Simulation summary

Crystal, Symmetry, Method, Shear modulus [GPa], Elastic modulus [GPa], Negative ratio of transverse to axial strain, Crystal density [g/cc], Bulk modulus −V(∂P/∂V) [GPa], Universal anisotropy index A^U
Ti-Ni-Al compound TiNi₆Al, P4/mmm, r²SCAN, 101, 260, 0.29, 7.95, 209, 1.0